Simulation summary

- YCaBa2Te4 (space group P2/m, monoclinic), V(Te)^0 center (next to 3 Ba, 2 Ca and 1 Y), 32-atom cell, μi = μi(pure element): r2SCAN+SOC (remark: doubtful: it includes the strain energy of another functional's geometry) ΔEf 4.60 eV
- Al4Ag3AuSr2 (space group P-4m2, tetragonal), Sr(i)^0 center, 30-atom cell, μi = μi(pure element): HSE (remark: doubtful: it includes the strain energy of another functional's geometry) ΔEf 2.82 eV
- Y4As3Te (space group P63/mmc, hexagonal), V(As)^0 center (site 1 of 2), 48-atom cell, μi = μi(pure element): rev-vdW-DF2 (remark: doubtful: it includes the strain energy of another functional's geometry) ΔEf 3.83 eV
- Ba4P2S (space group I41/amd, tetragonal), F(i)^0 center, 28-atom cell, μi = μi(pure element): SevenNet-0 (machine-learned potential) ΔEf -4.48 eV
- NbTaMgBa3O9 (space group P3m1, trigonal), V(O)^0 center (next to 1 Mg and 1 Ta), 30-atom cell, μi = μi(pure element): MACE-MPA-0 (machine-learned potential) ΔEf 5.96 eV
- ZnTlCl3 (space group Cc, monoclinic), V(Cl)^0 center (site 2 of 3), 30-atom cell, μi = μi(pure element): PET-OMat-S (machine-learned potential) ΔEf 3.39 eV
- IrTi3O (space group I4/mcm, tetragonal), V(Ti)^0 center (14-fold site), 30-atom cell, μi = μi(pure element): GGA-PBEsol ΔEf 2.20 eV
- Sn3Si5 (space group P3m1, trigonal), V(Si)^0 center (site 4 of 5), Sn-rich case, periodic cell with 32 atoms: GGA-PBEsol ΔEf -0.39 eV